{"compound": "hydroxyl-terminated α-Al₂O₃(0001) at a bridging OH coverage of 15.3 nm⁻²", "system": "C atom (in C3H9Si; bonded to 3 H and Si; one of 3 alike) of the adsorbed product of the step O-H* + SiMe3Cl → O-SiMe3* + HCl, coverage 0.73 × 10¹⁴ cm⁻²", "method": "HSE06 ΔSCF on r2SCAN+rVV10 geometries", "remark": "not checked against measurements; the product may have lower forms", "ΔBE(C 1s) vs. C bonded to 3 H and 1 Si in Me3SiCl(g) [eV]": -1.79}
{"compound": "dehydrated a-SiO₂ (strained, exposed Si sites, 1.4 free OH nm⁻²)", "system": "C atom (in CH3; bonded to 3 H, and to Si of the surface) of reacted HfCp2Me2 (split into C11H13Hf (on O) and CH3 (on Si)), coverage 0.69 × 10¹⁴ cm⁻²", "method": "r2SCAN ΔSCF on r2SCAN+rVV10 geometries", "remark": "not checked against measurements; one small patch, and a learned potential made the glass; the surface is metastable, as it has a lower form; other products may be lower", "core-level C 1s binding-energy shift (relative to C bonded to 3 H and Hf in gaseous HfCp2Me2) [eV]": 1.56, "initial-state part of the C 1s shift (relative to C bonded to 3 H and Hf in gaseous HfCp2Me2) [eV]": 1.57, "final-state (screening) part of the C 1s shift (relative to C bonded to 3 H and Hf in gaseous HfCp2Me2) [eV]": -0.01}
{"compound": "pristine ruthenium (0001) substrate", "system": "C atom (bonded to H and C, and to 3 Ru of the surface; one of 2 alike) of intact adsorbed C2H2, coverage 0.99 × 10¹⁴ cm⁻²", "method": "PBEsol ΔSCF on r2SCAN+rVV10 geometries", "remark": "not checked against measurements", "C 1s core-level shift (CLS) referenced to gas-phase C₂H₂ (C bonded to H and C) after addition of the adsorbate-free substrate's work function [eV]": -2.22}
{"compound": "TiN(111), with a full layer of O in the places of the next N, and H on one O in three", "system": "C atom (in C6H18HfN3; bonded to 3 H and N; one of 6 alike) of the adsorbed product of the step O-H* + Hf(NMe2)4 → O-Hf(NMe2)3* + HNMe2, coverage 1.08 per nm²", "method": "r2SCAN ΔSCF on r2SCAN+rVV10 geometries", "remark": "not checked against measurements; an idealized termination; the product may have lower forms; the hole is probably overscreened in this small cell", "chemical shift of the carbon 1s binding energy relative to C with 3 H and one N as neighbours in TDMAH vapour, with the surface's pre-adsorption work function added [eV]": -1.19, "final-state (screening) part of the C 1s shift (relative to C bonded to 3 H and N in gaseous Hf(NMe2)4, after adding the adsorbate-free surface's work function) [eV]": -1.26}
{"compound": "(-111)-oriented monoclinic ZrO₂ after surface hydroxylation (4.5 × 10¹⁴ OH/cm² in bridging sites)", "system": "C atom (in C7H12NOZr; bonded to 3 H and N; one of 2 alike) of the adsorbed product of the step O-Zr(C5H5)(NMe2)2* + H2O → O-Zr(C5H5)(NMe2)(OH)* + HNMe2 (earlier: ZrCp(NMe2)3 binds at O-H and loses NMe2 as HNMe2), coverage 0.75 × 10¹⁴ cm⁻²", "method": "r2SCAN ΔSCF on r2SCAN+rVV10 geometries", "remark": "not checked against measurements; the product may have lower forms", "ΔBE(C 1s) relative to C bound to 3 H and N in CpZr(NMe2)3 vapor [eV]": -0.86, "initial-state part of the C 1s shift (relative to C bonded to 3 H and N in gaseous ZrCp(NMe2)3) [eV]": 0.35, "final-state (screening) part of the C 1s shift (relative to C bonded to 3 H and N in gaseous ZrCp(NMe2)3) [eV]": -1.21}
{"compound": "amorphous InGaZnO4 with 6.9 OH per nm²", "system": "C atom (in C4H10Al; bonded to 3 H and C; C-C 1.54 Å) of reacted AlEt3 (split into C4H10Al (on O) and C2H5 (on Ga)), coverage 0.86 per nm²", "method": "PBEsol ΔSCF on r2SCAN+rVV10 geometries", "remark": "not checked against measurements; one small patch, and a learned potential made the glass; the surface is metastable, as it has a lower form; other products may be lower", "carbon 1s core-electron binding energy shift (ΔCEBE) relative to the C site bonded to 3 H and one C in gaseous Al(C2H5)3 [eV]": -0.55}
{"compound": "hydroxylated m-HfO₂(-111) slab with 2.3 singly coordinated and 2.3 bridge-bonded OH groups per nm² of surface", "system": "C atom (bonded to H, 2 C and Zr; one of 5 alike) of intact adsorbed ZrCp(NMe2)3, coverage 0.76 × 10¹⁴ cm⁻²", "method": "HSE06 ΔSCF on r2SCAN+rVV10 geometries", "remark": "not checked against measurements", "core-level C 1s binding-energy shift (relative to C bonded to H, 2 C and Zr in gaseous ZrCp(NMe2)3) [eV]": 0.18}
{"compound": "pristine molybdenum (110) substrate", "system": "C atom (bonded to 2 H and 2 C; one of 2 alike) of intact adsorbed (benzene)(1,3-cyclohexadiene)ruthenium, coverage 0.89 × 10¹⁴ cm⁻²", "method": "r2SCAN ΔSCF on r2SCAN+rVV10 geometries", "remark": "not checked against measurements; partly dissociated, with a bond stretched by over 18%; the hole is probably overscreened in this small cell; a charge-transfer final state, so the main line may lie higher", "core-level C 1s binding-energy shift (relative to C bonded to 2 H and 2 C in gaseous Ru(C6H6)(chd), after adding the adsorbate-free surface's work function) [eV]": 0.38, "final-state (screening) part of the C 1s shift (relative to C bonded to 2 H and 2 C in gaseous Ru(C6H6)(chd), after adding the adsorbate-free surface's work function) [eV]": -1.66}
{"compound": "clean RuAl(110) surface", "system": "C atom (in C2H6N; bonded to 3 H and N, and to Ru of the surface) of reacted Sn(NMe2)4 (split into C6H18N3Sn (on Al and Ru) and C2H6N (on Al and Ru)), coverage 1.00 × 10¹⁴ cm⁻²", "method": "RPBE ΔSCF on r2SCAN+rVV10 geometries", "remark": "not checked against measurements; other products may be lower", "Fermi-referenced carbon 1s binding energy plus the adsorbate-free surface's work function, minus the 1s binding energy of carbon bonded to 3 H and N in gaseous Sn(NMe2)4 [eV]": -1.00}
{"compound": "bare C54-phase TiSi₂(001)", "system": "C atom (in C2H6In; bonded to 3 H and In, and to Ti of the surface) of reacted InMe3 (split into C2H6In (on Si and Ti) and CH3 (on Si)), coverage 0.64 × 10¹⁴ cm⁻²", "method": "r2SCAN ΔSCF on r2SCAN+rVV10 geometries", "remark": "not checked against measurements; the thin slab distorts; the surface is metastable, as it has a lower form; other products may be lower", "C 1s binding energy shift with respect to C bound to 3 H and one In in gaseous trimethylindium after addition of the adsorbate-free substrate's work function [eV]": -1.65, "initial-state part of the C 1s shift (relative to C bonded to 3 H and In in gaseous InMe3, after adding the adsorbate-free surface's work function) [eV]": 0.86, "final-state (screening) part of the C 1s shift (relative to C bonded to 3 H and In in gaseous InMe3, after adding the adsorbate-free surface's work function) [eV]": -2.51}
{"compound": "Si(100)(2×1) with 0.5 ML OH and 0.5 ML H paired on each dimer, with OH confined to one side of the row", "system": "C atom (in C2H4O; bonded to H, O and C, and to Si of the surface) of reacted MeCHO (inserted into a surface Si-Si bond), coverage 0.85 × 10¹⁴ cm⁻²", "method": "r2SCAN ΔSCF on r2SCAN+rVV10 geometries", "remark": "not checked against measurements; other products may be lower", "core-level C 1s binding-energy shift (relative to C bonded to H, O and C in gaseous MeCHO) [eV]": -3.85, "initial-state part of the C 1s shift (relative to C bonded to H, O and C in gaseous MeCHO) [eV]": -0.83, "final-state (screening) part of the C 1s shift (relative to C bonded to H, O and C in gaseous MeCHO) [eV]": -3.02}
{"compound": "(0001) face of wurtzite-structure ZnO after hydroxylation, carrying 5.6 OH bridges per nm²", "system": "C atom (in C2F3O2; bonded to 3 F and C) of the adsorbed product of the step OH* + CF3COOH → O2CCF3* + H2O, coverage 0.92 × 10¹⁴ cm⁻²", "method": "r2SCAN ΔSCF on r2SCAN+rVV10 geometries", "remark": "not checked against measurements; the slab has an unscreened polarization field; the product may have lower forms; less sure, as electrons probably drifted into a level that the hole pulls down", "C 1s BE shift (reference: C attached to C and 3 F in CF₃COOH vapor) [eV]": -3.06, "final-state contribution to the C 1s core-level shift relative to C bonded to 3 F and C in gas-phase CF₃COOH [eV]": -1.36}